Calculated properties

Task: estimate the r2SCAN result for Sr₂Rh₃Sn₄ (Fmmm, No. 69).
Answer: N(EF) 0.45 per eV per atom

Q: What does r2SCAN+rVV10 give for NiPtTe₃ (R3̄m, No. 166)?
A: The N(EF) is 0.37 per eV per atom.

Task: estimate the r2SCAN+rVV10 result for La5SnTe4 (I4/m).
Answer: N(EF) 0.54 per eV per atom

Task: estimate the r2SCAN+rVV10 result for Cs₂UNpS₄ (P2/m, No. 10).
Answer: N(EF) 0.17 per eV per atom

Task: estimate the r2SCAN result for BaIn₂Sn (P2₁/m, No. 11).
Answer: N(EF) 0.36 per eV per atom

Task: estimate the r2SCAN result for Ba₂Au₄Zn₃Al (P4̄m2, No. 115).
Answer: N(EF) 0.44 per eV per atom

Q: What does r2SCAN give for MnNi2Rh3 (Cmmm)?
A: The N(EF) is 1.07 per eV per atom.

Task: estimate the r2SCAN result for Zr2InAl2 (P4/mbm).
Answer: N(EF) 0.40 per eV per atom

Task: estimate the r2SCAN result for La₃Au₂Zn (P4/mmm, No. 123).
Answer: N(EF) 0.75 per eV per atom

Q: What does r2SCAN give for ScHfPtZn (F4̄3m, No. 216)?
A: The N(EF) is 0.83 per eV per atom.

Task: estimate the r2SCAN result for SrAg₅Sn₂ (Immm, No. 71).
Answer: N(EF) 0.38 per eV per atom

Q: What does r2SCAN give for V₆MnAl (Pm3̄, No. 200)?
A: The N(EF) is 0.49 per eV per atom.